First-principles data

| Compound | Symmetry | System | Functional | Remark | Result |
|---|---|---|---|---|---|
| delta-SrSiO3 | - | native Sr interstitial, in the growth regime where the defect forms most readily | r2SCAN with HSE06 band edges | further charges may be stable | defect formation energy ΔH_D,q (q = +1, E_F = E_V) 0.06 eV |
| β-MgMoO4 | - | native Mg interstitial, in the growth regime where the defect forms most readily | r2SCAN with HSE06 band edges | further charges may be stable | defect formation energy ΔH_D,q (q = 0, E_F = E_V) 2.97 eV |
| ZrTiO4 | P2/c | interstitial Ti, in the growth that favours it most | r2SCAN with HSE06 band edges | further charges may be stable | defect formation energy ΔH_D,q (q = +1, E_F = E_V) -0.72 eV |
| rhombohedral double perovskite Ba2BiSbO6 | - | H interstitial, in the growth regime where the defect forms most readily | r2SCAN with HSE06 band edges | - | defect formation energy ΔH_D,q (q = +1, E_F = E_V) -0.41 eV |